Q: What does LDA give for polar orthorhombic (Pca21) Hf0.5Zr0.5O2 with Ba on 3.12% of the cation sites and compensating vacancies on 1.56% of the O sites ((001) film at +3% biaxial strain, one quasi-random Zr16Hf15BaO63 cell, lowest unconstrained path found for polarization reversal in 32 formula units) (remark: not checked against measurements)?
A: The transition-state energy for polarization switching, relative to the initial polar state is 32.0 meV per formula unit.

Q: What does DD-RSH-CAM give for Ag_Mg in Mg1 O2 Zn1 in No. 26 (atomically ordered alloy)?
A: The shortest Ag–O separation, defect charge +2 is 2.10 angstrom, the off-center distance of the Ag dopant, charge state +2 is 0.01 angstrom, the shortest Ag–O separation, defect charge +1 is 2.07 angstrom, the off-center distance of the Ag dopant, charge state +1 is 0.19 angstrom, the shortest Ag–O separation, defect charge 0 is 2.06 angstrom and the off-center distance of the Ag dopant, charge state 0 is 0.12 angstrom.

Task: estimate the rev-vdW-DF2//r2SCAN+rVV10 result for diamond(100)-(2×1), with one H on each dimer atom, after replacing 7.9 H per nm² by Br (1.01 nm² cell) (remark: r2SCAN+rVV10 missed its lab check on level shifts).
Answer: ΔE_vac vs. the unmodified surface (referenced to the potential deep in the slab) 1.89 eV

Q: What does r²SCAN give for an In atom (bonded to 6 O at 2.12 to 2.48 Å) in amorphous In-Ga oxide (In:Ga = 2:1) (defect-free, quenched sample 5) (remark: such values missed their lab check, which had only other elements; a learned potential made the glass)?
A: The ¹¹⁵In nuclear quadrupole coupling constant (C_Q) is 259 MHz and the electric-field-gradient (EFG) asymmetry η is 0.30.

Task: estimate the PBEsol ΔSCF on r2SCAN+rVV10 geometries result for a B atom (bonded to 3 Cl, and to O of the surface) of intact adsorbed BCl3 on Si₀.₅Ge₀.₅(100) surface with OH bound to the Si atom and H to the Ge atom of each dimer, on alternating sides of the row (adsorbate coverage of 0.82 per nm²) (remark: not checked against measurements; one random arrangement of the alloy).
Answer: B 1s XPS peak shift in binding energy, referenced to B with 3 bonded Cl neighbours in BCl₃ vapour -2.15 eV

Task: estimate the r2SCAN molecular dynamics result for the recoil ejection of Nb from the surface of bare Nb(100) (kick along the outward normal to the Nb atom, which has 9 Nb-Nb bonds to the surface and is outermost, 0.87 nm² cell at 0 K, one trajectory after a recoil of 7.7 eV).
Answer: largest force drawing Nb back toward the surface 2.69 eV/Å, displacement of Nb along the outward surface normal at the maximum restoring force 1.37 angstrom, ejection angle from the surface normal as the Nb clears the surface 1 deg, parallel kinetic energy E∥ of Nb on clearing the surface 0.00 eV, kinetic energy Ek of the slab as the niobium atom comes free of the surface 0.16 eV and max. displacement in the slab as the Nb gets clear 0.36 angstrom

Task: estimate the HSE06 result for the La_Al–Ge_Al complex in α-alumina in No. 167 (ground-state configuration in each charge state) (remark: its two charges lie on unlike sites or axes; not checked against measurements).
Answer: (1+/1-) defect level above the top of the valence band 5.67 eV, pressure coefficient of the (+1/-1) transition level relative to the valence band maximum 31 meV/GPa and pressure coefficient of the depth of the (+1/-1) charge transition level below the conduction band edge 21 meV/GPa

Q: What does r²SCAN give for interstitial Zr in amorphous Ru₇₀Ta₃₀ (geometry-optimized from the largest cavities, site average) (remark: a learned potential made the glass)?
A: The q_Bader(Zr) at the lowest-barrier saddle point is 1.43 e, the volume of the Bader basin of Zr at the easiest hop's saddle is 13.2 Å³, the atomic magnetic moment of Zr at the saddle of the minimum-barrier hop is 0 μB and the closest-atom distance from Zr at the transition state of the lowest-barrier diffusion hop is 2.54 angstrom.

Q: What does r²SCAN give for the Si_C–N_C complex in 4H-silicon carbide in No. 186 (4H phase, -1 charge state, occupying two C sites, one coordinated by 4 Si at 1.89 Å and the other by 4 Si at 1.88–1.90 Å) (remark: such values missed their lab check; the frozen core may make Si's shifts 10 to 20% too large)?
A: The initial-state Si 2p core-level binding energy shift relative to the pristine crystal for an atom 1.5 Å from the defect center is -3.09 eV, the initial-state Si 2p core-level binding energy shift relative to the pristine crystal for an atom 1.6 Å from the defect center is -1.10 eV, the initial-state Si 2p BE shift vs. the perfect crystal (avg. of 2 atoms, 2.3 Å from defect center) is 0.01 eV, the initial-state Si 2p BE shift vs. the perfect crystal (avg. of 2 atoms, 2.7 Å from defect center) is -0.86 eV, the initial-state Si 2p core-level binding energy shift relative to the pristine crystal for an atom 3.0 Å from the defect center is -0.10 eV and the initial-state Si 2p core-level binding energy shift relative to the pristine crystal for an atom 3.7 Å from the defect center is -0.82 eV.

Task: estimate the r2SCAN on HSE06 geometries result for the Zr_Hf–Sr_Hf complex in m-hafnium oxide (charge -1, spin 1/2, about C1 symmetry, nucleus: Hf with 7 O at 2.03 to 2.28 Å, 3.89 Å from the atom with the most spin).
Answer: Voronoi spin population of the atom 0.006 electrons

Task: estimate the HSE06 on r2SCAN+rVV10 geometries result for Ti,C-codoped wurtzite Al₀.₆₇Sc₀.₃₃N with 8.33% of the cation sites occupied by Ti and 8.33% of the anion sites by C (zero external stress, single Al₂₈Sc₁₆Ti₄C₄N₄₄ SQS cell, concerted ferroelectric switching via layered hexagonal geometry).
Answer: calculated energy band gap (at the transition state) 1.91 eV

Q: What does ωB97M-V/SMD//B3LYP-D4 give for Si–O bond cleavage in Si(OH)F₂-OSi(OH)₃ (a cluster model of SiO₂) by aqueous F⁻ in the presence of NH₄⁺ (extra explicit H2O: 3, etchant: 1 mol/L, preassociated, mechanism: associative) (remark: this method missed its lab check)?
A: The reactant-complex free energy at 25 °C, referenced to the free reactants is -4.1 kJ mol⁻¹, the first transition-state free energy referenced to the reactants at infinite separation (silicon–fluorine bond formation, 25 °C) is 14.8 kJ mol⁻¹, the Gibbs free energy of the first intermediate (adduct) relative to the separated reactants at 25 °C is -28.1 kJ mol⁻¹, the ΔG‡(TS2) with respect to the separated reactants for Si–O bond formation at 25 °C is 8.3 kJ mol⁻¹, the ΔG of the second intermediate vs. separated reactants (adduct, 25 °C) is 0.1 kJ mol⁻¹ and the free energy of the third transition state (3 hydrogen transfers) relative to the isolated reactants at 25 °C is 39.1 kJ mol⁻¹.

Q: What does r²SCAN give for an In atom (neighbours O at 2.08, 2.13, 2.13, 2.22 and 2.39 Å; nearest metal Zn at 3.13 Å; 2.81 Å from the defect) at an O vacancy with one H 3.2 Å away (charge 0; as H on metal; the missing O was bonded to 3 In and 1 Ga; the metals nearest to the vacant site are In at 1.9 Å, Zn at 2.1 Å, In at 2.3 Å, Ga at 3.0 Å and Ga at 3.5 Å) in low-density non-crystalline InGaZnO₄ (mass density 5.53 g/cm³) (remark: a learned potential made the glass; this form is never the stable one in HSE06)?
A: The Ns↑ − Ns↓ in the atom's PAW sphere is 0.010 electrons, the p contribution to the atom's net spin in its projector augmented-wave (PAW) sphere is 0.005 electrons and the d-orbital spin population in the atom's PAW sphere is 0.001 electrons.

Q: What does PBEsol ΔSCF on r2SCAN+rVV10 geometries give for an Al atom (in AlCl2; bonded to 2 Cl, and to 3 Co of the surface) of the adsorbed product of the step AlCl3 → AlCl2* + Cl* on Co(0001) (clean surface) (adsorbate coverage of 1.19 per nm²) (remark: its lab check passed, but had no case like this; its calibration, in a metal, may not carry over; the product may have lower forms)?
A: The Al 2p3/2 core-level binding energy relative to EF (calibrated against one experimental peak) is 73.41 eV.

Task: estimate the HSE06 result for H_i defect in amorphous Al-Sn-Zn oxide, cation ratio Al:Sn:Zn = 1:2:4 (remark: a learned potential made the glass; not checked against measurements; the RPA puts such levels lower in energy; some of its traps are shallow in r2SCAN, and may ionise in a larger cell).
Answer: transition energy E(+1/-1), standard deviation over sites 0.23 eV and standard deviation over sites of the transition level ε(+1/-1), including any exothermic hop at each charge 0.28 eV

Task: estimate the PBEsol on rescaled r2SCAN geometries result for a freestanding 0.19-nm-thick (0001)-oriented thin film of palladium silicide (Pd₂Si) in No. 189 (1 atomic layer, Pd/Si planes terminating both faces, slab boundary 1.75 Å above the next Pd/Si layer, 300 K, in-plane current along [112̄0]) (remark: not checked against measurements).
Answer: electrical conductivity normalized to the bulk value for the same constant relaxation time 4.29